Computed values

r2SCAN predicts that ScTaAl2 (P4/mmm, No. 123) (remark: the magnetic order is undecided) has a net magnetic moment μ of 0.00 μB per atom.

r²SCAN+rVV10 predicts that In4SnBi2Te (P4mm, No. 99) has a volume of 29.7 A^3/atom.

PBEsol gives V-phase Sc2AlSi2 an average energy of a set of vacancies of 1.59 eV.

r2SCAN predicts that Ti16Ru15Sb (R3m, No. 160) has an incompressibility of 219 GPa.